Computed values

[PBE0-D3(BJ) on r2SCAN+rVV10 geometries] Si36N22C28H54 model of a-SiCN:H at 39 at% H, reaction Si-H + CH3OH → Si-OCH3 + H2 of one molecule with one Si-H bond, for a single site chosen for its low-energy transition state, bond length 1.5 Å, the Si under attack bound to 2 H, 1 N and 1 C and the departing H to 1 Si (remark: the same calculation in r2SCAN+rVV10 missed its lab check on reaction energies; the glass is a bond-switching model): reaction energy ΔE (from the isolated molecule and bare glass, byproduct released as gas, negative if favorable) = -0.98 eV